When the reaction Mo(NMe2)4 → C8H23MoN4* + H* (by C-H scission; Mo(NMe2)4 = tetrakis(dimethylamido)molybdenum) at a full inhibitor layer of acetylacetone (enol) (bound by Hacac → C5H7O2* + ½ H2; 2.7 per nm²) on W(110) (clean surface) (10 Pa gas pressure, 1.48 nm² cell) is calculated with transition-state theory on rev-vdW-DF2//r²SCAN+rVV10 (remark: not checked against measurements; with estimated vibrations), the Arrhenius activation energy of the reaction from the adsorbed state (250 °C) is 1.71 eV, the log10 of the rate constant of the reaction from the adsorbed state in s⁻¹ (250 °C) is -7.9 and the log10 of the reaction probability per collision (250 °C) is -21.3. We ran transition-state theory on r²SCAN+rVV10 on the reaction O-H* + BuCHCH2 → O-(BuCHCH2·H)* (BuCHCH2 = 1-hexene) on amorphous HfO2 surface with an OH density of 6.7 nm⁻² (10 Pa gas pressure, 1.19 nm² cell) (remark: this method missed its lab check on sticking probabilities; one patch of a glass that a learned potential made) and found that its Arrhenius activation energy of the reaction from the adsorbed state (250 °C) is 1.56 eV, its log10 of the prefactor of the reaction from the adsorbed state in s⁻¹ (250 °C) is 10.2, its log10 of the rate constant of the reaction from the adsorbed state in s⁻¹ (250 °C) is -4.9 and its log10 of the forward rate per site in s⁻¹, ignoring the reverse reaction (250 °C) is -10.0. When the reaction HfI4 → HfI3* + I* at a full inhibitor layer of ethanol (bound by EtOH → C2H5O* + ½ H2; 5.7 per nm²), less one molecule per cell, on Ru(0001) (clean surface) (10 Pa gas pressure, 1.57 nm² cell) is calculated with transition-state theory on optB88-vdW//r²SCAN+rVV10 (remark: not checked against measurements; from a constrained structure, not a true saddle; the inhibitors move aside, over an unknown barrier; the rate leaves out the wait in a deeper state, so may be far too fast; the top may be a constrained point on the way into the layer; with estimated vibrations), the Arrhenius activation energy of the reaction from the adsorbed state (250 °C) is 0.00 eV, the log10 of the rate constant of the reaction from the adsorbed state in s⁻¹ (250 °C) is 12.0, the log10 of the reverse rate constant in s⁻¹ (250 °C) is -9.3 and the log10 of the reaction probability per collision (250 °C) is -1.0. When the reaction RuO4 → RuO3* + O* at a full inhibitor layer of 2,2,6,6-tetramethyl-3,5-heptanedione (enol) (bound by Hthd → C11H19O2* + ½ H2; 1.3 per nm²), less one molecule per cell, on Cu(111) (clean surface) (10 Pa gas pressure, 1.48 nm² cell) is calculated with transition-state theory on rev-vdW-DF2//r²SCAN+rVV10 (remark: not checked against measurements; the inhibitors move aside, over an unknown barrier; with estimated vibrations), the Arrhenius activation energy of the reaction from the adsorbed state (250 °C) is 0.93 eV, the log10 of the rate constant of the reaction from the adsorbed state in s⁻¹ (250 °C) is 4.2, the log10 of the reverse rate constant in s⁻¹ (250 °C) is 9.8 and the log10 of the forward rate per site in s⁻¹, ignoring the reverse reaction (250 °C) is 4.0. When the reaction Ru(EtCp)* + H2 → RuH(EtCp)* + H* (with that H on an atom that held the fragment) on β-Si3N4(0001) with 6.0 OH and 6.0 NH per nm², carrying the product of O-H* + Ru(EtCp)2 → O-Ru(EtCp)* + EtCpH (10 Pa gas pressure, 1.50 nm² cell) is calculated with transition-state theory on ωB97M-V//r²SCAN+rVV10 (remark: not checked against measurements; includes a rearrangement of the surface; the slab has a lower form), the Arrhenius activation energy of the reaction from the adsorbed state (250 °C) is 0.97 eV, the log10 of the rate constant of the reaction from the adsorbed state in s⁻¹ (250 °C) is 3.4 and the log10 of the forward rate per site in s⁻¹, ignoring the reverse reaction (250 °C) is -3.5. We ran transition-state theory on r²SCAN+rVV10 on the reaction O-H* + MoCl5 → O-MoCl4* + HCl on hydroxylated monoclinic ZrO2(-111), with 4.5 bridging OH per nm² (1.33 nm² cell, gas at 10 Pa) (remark: this method missed its lab check on sticking probabilities; a lower path may exist; includes a rearrangement of the surface; with estimated vibrations) and found that its Arrhenius activation energy of the reaction from the adsorbed state (250 °C) is 1.21 eV, its log10 of the prefactor of the reaction from the adsorbed state in s⁻¹ (250 °C) is 12.9 and its log10 of the rate constant of the reaction from the adsorbed state in s⁻¹ (250 °C) is 1.3. When the reaction Ru(dmbd)(CO)3 → Ru(dmbd)(CO)2* + CO* (Ru(dmbd)(CO)3 = tricarbonyl(2,3-dimethylbutadiene)ruthenium) on clean TiSi2(001) with the C54 structure (10 Pa gas pressure, 1.57 nm² cell) is calculated with transition-state theory on r²SCAN+rVV10 (remark: this method missed its lab check on sticking probabilities; other bonds change too; the slab has a lower form), the Arrhenius activation energy of the reaction from the adsorbed state (250 °C) is 0.53 eV, the log10 of the prefactor of the reaction from the adsorbed state in s⁻¹ (250 °C) is 12.4, the log10 of the rate constant of the reaction from the adsorbed state in s⁻¹ (250 °C) is 7.3, the log10 of the reverse rate constant in s⁻¹ (250 °C) is 7.5 and the log10 of the forward rate per site in s⁻¹, ignoring the reverse reaction (250 °C) is 4.1. We ran transition-state theory on HSE06-D3(BJ)//r²SCAN+rVV10 on the reaction Mo(PhEt)(PhEt·H)* + H2 → MoH(PhEt)* + PhEt·H2 on amorphous SiO2 with 4.1 OH per nm², carrying the product of O-H* + Mo(PhEt)2 → O-Mo(PhEt)(PhEt·H)* (10 Pa gas pressure, 1.45 nm² cell) (remark: not checked against measurements; a lower path may exist; one patch of a glass that a learned potential made; the precursor's own reaction is doubtful; the slab has a lower form; with estimated vibrations) and found that its Arrhenius activation energy of the reaction from the adsorbed state (250 °C) is 0.87 eV, its log10 of the rate constant of the reaction from the adsorbed state in s⁻¹ (250 °C) is 2.9, its log10 of the reverse rate constant in s⁻¹ (250 °C) is 9.6 and its log10 of the reaction probability per collision (250 °C) is -12.1. We ran transition-state theory on ωB97M-V//r²SCAN+rVV10 on the reaction O-H* + MoO2Br2 → O-MoO2Br* + HBr on amorphous Al2O3 surface with an OH density of 7.2 nm⁻² (10 Pa gas pressure, 1.11 nm² cell) (remark: r2SCAN+rVV10 missed its lab check on sticking probabilities; includes a surface proton's move; one patch of a glass that a learned potential made; other bonds change too; the slab has a lower form) and found that its Arrhenius activation energy of the reaction from the adsorbed state (250 °C) is 0.74 eV and its log10 of the rate constant of the reaction from the adsorbed state in s⁻¹ (250 °C) is 6.2. When the reaction Si-H* + BCl3 → Si-Cl* + BHCl2 on Si(100) (2×1) reconstructed surface with every dimer atom capped by one H (10 Pa gas pressure, 1.18 nm² cell) is calculated with transition-state theory on HSE06-D3(BJ)//r²SCAN+rVV10 (remark: r2SCAN+rVV10 missed its lab check on sticking probabilities), the Arrhenius activation energy of the reaction from the adsorbed state (250 °C) is 0.56 eV, the log10 of the rate constant of the reaction from the adsorbed state in s⁻¹ (250 °C) is 6.2, the log10 of the reverse rate constant in s⁻¹ (250 °C) is 5.8 and the log10 of the reaction probability per collision (250 °C) is -6.8. When the reaction MoO2Cl2 → MoO2Cl* + Cl* at a full inhibitor layer of methoxytrimethylsilane (bound by SiMe3(OMe) → SiC4H11O* + ½ H2; 2.6 per nm²) on Mo(110) (clean surface) (10 Pa gas pressure, 1.54 nm² cell) is calculated with transition-state theory on r²SCAN+rVV10 (remark: not checked against measurements; an unconfirmed saddle; with estimated vibrations), the Arrhenius activation energy of the reaction from the adsorbed state (400 °C) is 0.12 eV, the log10 of the prefactor of the reaction from the adsorbed state in s⁻¹ (400 °C) is 13.2, the log10 of the rate constant of the reaction from the adsorbed state in s⁻¹ (400 °C) is 12.3, the log10 of the reverse rate constant in s⁻¹ (400 °C) is 10.1 and the log10 of the forward rate per site in s⁻¹, ignoring the reverse reaction (400 °C) is 4.2. When the reaction C3H9OSi* + H2O → C3H10OSi + OH* at a full inhibitor layer of (dimethylamino)trimethylsilane (bound by SiMe3(NMe2) + H* → SiC3H9* + C2H7N; 3.4 per nm²) on amorphous TiO2 surface with an OH density of 4.1 nm⁻² (10 Pa gas pressure, 1.46 nm² cell) is calculated with transition-state theory on r²SCAN+rVV10 (remark: this method missed its lab check on layers' densities and losses; one patch of a glass that a learned potential made), the Arrhenius activation energy of the reaction from the adsorbed state (250 °C) is 0.61 eV, the log10 of the prefactor of the reaction from the adsorbed state in s⁻¹ (250 °C) is 11.4, the log10 of the rate constant of the reaction from the adsorbed state in s⁻¹ (250 °C) is 5.5, the log10 of the reverse rate constant in s⁻¹ (250 °C) is 12.6 and the log10 of the reaction probability per collision (250 °C) is -6.2. When the reaction [C5H7O2]* + HfCl4 → Cl* + [C5H7O2]HfCl3* at a full inhibitor layer of acetylacetone (enol) (bound by Hacac + OH* → C5H7O2* + H2O; 2.8 per nm²) on OH-covered Cu2O(100) (5.6 bridging OH per nm²), a model for native Cu oxide (10 Pa gas pressure, 1.43 nm² cell) is calculated with transition-state theory on r²SCAN+rVV10 (remark: not checked against measurements; from a constrained structure, not a true saddle; with estimated vibrations), the Arrhenius activation energy of the reaction from the adsorbed state (250 °C) is 0.20 eV, the log10 of the prefactor of the reaction from the adsorbed state in s⁻¹ (250 °C) is 11.9, the log10 of the rate constant of the reaction from the adsorbed state in s⁻¹ (250 °C) is 10.0 and the log10 of the forward rate per site in s⁻¹, ignoring the reverse reaction (250 °C) is -0.3. We ran transition-state theory on r²SCAN+rVV10 on the reaction iPrOH → OiPr* + H* (by O-H scission, with the H going to the surface's N; iPrOH = isopropanol) on bare TiN(100) surface (10 Pa gas pressure, 1.16 nm² cell) (remark: this method missed its lab check on sticking probabilities; its electronic state is in doubt) and found that its Arrhenius activation energy of the reaction from the adsorbed state (250 °C) is 0.21 eV, its log10 of the prefactor of the reaction from the adsorbed state in s⁻¹ (250 °C) is 12.8, its log10 of the rate constant of the reaction from the adsorbed state in s⁻¹ (250 °C) is 10.8, its log10 of the reverse rate constant in s⁻¹ (250 °C) is 10.9 and its log10 of the forward rate per site in s⁻¹, ignoring the reverse reaction (250 °C) is 4.5.